DFT results

When substitutional tin on the aluminum site (SnAl) in wurtzite AlN (P63mc, no. 186) (charge 0, spin 1/2, about Cs symmetry, nucleus: Al with 4 N at 1.88 to 1.91 Å, 3.0 Å from the atom with the most spin, mean of 2 alike) is calculated with DFT-HSE06 (remark: this charge is never the stable one; the isotropic part lacks core polarization), the isotropic ²⁷Al hyperfine coupling a is -10.3 MHz and the axial ²⁷Al hyperfine coupling b (A∥ = a + 2b) is 1.23 MHz.
When Nb on Al's site in alpha-Al2O3 (R-3c) (charge 0, spin 1, about C3 symmetry, nucleus: Al with 6 O at 1.84 to 2.00 Å, 3.49 Å from the atom with the most spin, mean of 3 alike) is calculated with DFT-HSE06 (remark: the isotropic part lacks core polarization), the isotropic ²⁷Al hyperfine coupling a is 7.74 MHz and the axial ²⁷Al hyperfine coupling b (A∥ = a + 2b) is 0.75 MHz.
When a pair made of substitutional aluminum on the silicon site and substitutional aluminum on the silicon site (AlSi–AlSi) in sinoite (Si2N2O) (charge +1, spin 3/2, about C1 symmetry, nucleus: Al with 1 O at 1.68 Å and 3 N at 1.80 to 1.90 Å, part of the defect, 1.86 Å from the atom with the most spin) is calculated with r²SCAN on HSE06 geometries (remark: the isotropic part lacks core polarization), the isotropic ²⁷Al hyperfine coupling a is -14.7 MHz and the axial ²⁷Al hyperfine coupling b (A∥ = a + 2b) is 0.23 MHz.
When a pair made of substitutional tantalum on the hafnium site and substitutional aluminum on the zirconium site (TaHf–AlZr) in ordered Hf0.5Zr0.5O2 (Pc, no. 7) (polar orthorhombic phase, Hf and Zr in alternate (001) planes, charge -1, spin 1/2, about C1 symmetry, nucleus: Al with 5 O at 1.82 to 2.06 Å, part of the defect, 3.86 Å from the atom with the most spin) is calculated with DD-PBE0 on HSE06 geometries (remark: the isotropic part lacks core polarization), the isotropic ²⁷Al hyperfine coupling a is 0.04 MHz and the axial ²⁷Al hyperfine coupling b (A∥ = a + 2b) is 0.31 MHz.